{"formula": "In2Al2NSb3", "sg": "#25", "xc": "rMS-RPBEl", "calculated electronic band gap [eV]": 0.00}
{"formula": "orthorhombic tungsten diphosphide", "case": "under +2.25% shear between [010] and [100]", "xc": "r2SCAN meta-GGA", "near-Fermi-level density of states (DOS, window half-width ≈ 0.2 eV) [states/eV per atom]": 0.166, "isotropically averaged Drude plasma energy [eV]": 2.351, "ρ × λ (directional average) [10⁻¹⁶ Ω m²]": 41.86, "E_strained − E_unstrained [meV atom⁻¹]": 3.193, "τ [GPa]": 3.072}
{"formula": "RbCdBiI6", "sg": "#149", "case": "at p = 3 GPa", "xc": "DD-PBE0", "calculated direct band gap [eV]": 3.884}
{"formula": "LiBaSF", "sg": "#129", "xc": "HLE16", "average electron effective mass [m_e]": 0.91}
{"formula": "ordered Ba0.5Sr0.25Ca0.25Te", "sg": "#139", "xc": "HSE06 hybrid DFT", "calculated electronic band gap [eV]": 2.36}
{"formula": "Cs2P2SO5", "sg": "#44", "xc": "DFT (PBEsol)", "ω_max(Γ) of the simulation cell [cm^-1]": 1223}
{"formula": "VSbO5", "sg": "P4/nmm", "xc": "rVV10", "remark": "doubtful: it relaxed to a cell whose proportions differ from the given one's by over 8%", "average electron effective mass [m_e]": 1.29}
{"formula": "SrFeGe", "sg": "P4/nmm", "xc": "DFT (PBEsol)", "remark": "not the ground state", "transverse acoustic velocity vT in polycrystalline form [km/s]": 1.995, "ΘD (elastic) [K]": 232.7}